Computed values

When Ti4ZrN4 (I4/m) (-4.5% biaxial strain in the (001) plane) is calculated with r2SCAN, the perpendicular strain ε⊥ along the (001) normal is 3.989 %. We ran r2SCAN on ordered Mg₀.₇₅Zn₀.₂₅O (P4/nmm, #129) (-1.5% biaxial strain in the (001) plane) and found that its perpendicular strain ε⊥ along the (001) normal is 1.165 %. We ran r2SCAN on Nb₃Au₂ (I4/mmm, #139) (-2.4% biaxial strain in the (001) plane) and found that its perpendicular strain ε⊥ along the (001) normal is 2.687 %. We ran r2SCAN on GaAl2BN4 (I-42m) (-1% biaxial strain in the (001) plane) and found that its perpendicular strain ε⊥ along the (001) normal is 0.945 %. We ran r2SCAN on tetragonal SiS₂ (I-42d, #122) (-1.6% biaxial strain in the (001) plane) and found that its perpendicular strain ε⊥ along the (001) normal is 1.715 %. We ran r2SCAN on AuAg₃ (I4/mmm, #139) (-1% biaxial strain in the (001) plane) and found that its perpendicular strain ε⊥ along the (001) normal is 1.421 %. When CaCo₂Si₂ (I4/mmm, #139) (-2.4% biaxial strain in the (001) plane) is calculated with r2SCAN, the perpendicular strain ε⊥ along the (001) normal is 2.070 %. When XA-type Fe₂CoSi (+1.5% biaxial strain in the (001) plane) is calculated with r2SCAN (remark: doubtful), the perpendicular strain ε⊥ along the (001) normal is -1.568 %. We ran r2SCAN on MgTa₂O₆ (P4₂/mnm, #136) (-3% biaxial strain in the (001) plane) and found that its perpendicular strain ε⊥ along the (001) normal is 2.057 %. When CoPd₃ (P4/mmm, #123) (+1% biaxial strain in the (001) plane) is calculated with PBEsol, the perpendicular strain ε⊥ along the (001) normal is -1.300 %. When ordered AlP₀.₈Sb₀.₂ (I-4, #82) (-3% biaxial strain in the (001) plane) is calculated with r2SCAN, the perpendicular strain ε⊥ along the (001) normal is 2.796 %. We ran HSE06 on MgBe2ZnS4 (P-42m) (+2% biaxial strain in the (001) plane) and found that its perpendicular strain ε⊥ along the (001) normal is -1.961 %. We ran HSE06 on SrLi₂SiTe₄ (I-42m, #121) (+1.6% biaxial strain in the (001) plane) and found that its perpendicular strain ε⊥ along the (001) normal is -1.750 %. We ran r2SCAN+D3(BJ) on ZrTe (P4/nmm, #129) (+1.2% biaxial strain in the (001) plane) and found that its perpendicular strain ε⊥ along the (001) normal is -1.039 %. When VTl₂F₄ (I4/mmm, #139) (+2.4% biaxial strain in the (001) plane) is calculated with r2SCAN, the perpendicular strain ε⊥ along the (001) normal is -2.121 %. We ran r2SCAN on GaAlN2 (I-42d) (-0.75% biaxial strain in the (001) plane) and found that its perpendicular strain ε⊥ along the (001) normal is 0.793 %.